crystalline Al3W on an amorphous ZrO2 substrate by r²SCAN (remark: a learned potential made the glass; this method failed its lab check) -> effective work function 3.655 eV
crystalline MoZr on an amorphous Al2O3 substrate, with 4.5 O/nm² at the interface by r²SCAN (remark: a learned potential made the glass; this method failed its lab check) -> effective work function 3.868 eV
ZrSi on an amorphous ZrO2 substrate by r²SCAN (remark: a learned potential made the glass; this method failed a lab check: effective work function on HfO₂) -> effective work function 3.743 eV
Co3Ti on an amorphous HfO2 substrate by r²SCAN (remark: a learned potential made the glass; this method failed a lab check: effective work function on HfO₂) -> effective work function 4.074 eV